Computed values

| compound | case | theory | remark | free energy of the pre-reaction complex with respect to the isolated reactants at 25 °C [kJ/mol] | ΔG of TS1 for Ge-O bond formation at 25 °C with respect to the separate reactants [kJ/mol] | relative Gibbs energy of intermediate 1 (adduct, 25 °C, separated reactants = 0) [kJ/mol] | Gibbs free energy change at 25 °C from the separated reactants to the second intermediate, with the bond broken and a new group bonded to the central atom [kJ/mol] | ΔG(TS3, H transfer) vs. separated reactants at 25 °C [kJ/mol] | free energy of the product complex with respect to the isolated reactants at 25 °C [kJ/mol] |
|---|---|---|---|---|---|---|---|---|---|
| aqueous cleavage of the Ge-Si bond of Ge(OH)-Si at a corner of a ten-atom cage cut from silicon and capped with H, as on a (111) face, with Si elsewhere (a cluster model of SiGe) by OH⁻ | 3 additional explicit water molecules, 1 M etchant, associative mechanism | LC-ωPBE-D3(BJ)/SMD//B3LYP-D4 | this method missed its lab check | 7.9 | 71.5 | 69.2 | 83.9 | 112.4 | 17.0 |